First-principles data

With DFT-HSE06, we obtain for an O atom (bonded to 1 Si at 1.63 Å, 1 Ga at 1.95 Å and 1 Zn at 1.98 Å; 0.2 Å into the amorphous InGaZnO4 from the interface) in a stack of a-SiO2 on a-InGaZnO4 (remark: one small model of the interface) a ground-state IAO charge of O of -0.96 e.